DFT results

orthorhombic RaSr2PdO5 [No. 71], uniaxially strained by +1.6% along [010] by DFT-r2SCAN -> maximum distance from Ra to its first-shell neighbors 3.065 angstrom, ⟨ε⊥⟩ -0.322 %